First-principles data

Formula & Space group & Theory & Refractive index at long wavelengths & Electronic permittivity & Refractive index at 589 nm & Birefringence at long wavelengths & Birefringence at 589 nm & Onset of direct absorption at 1 per μm [eV] \\
\hline
LuSAt & Pmmn & r2SCAN shifted to the HSE06 gap + spin-orbit coupling & 2.34 & 5.45 & 2.52 & 0.190 & 0.279 & 2.68 \\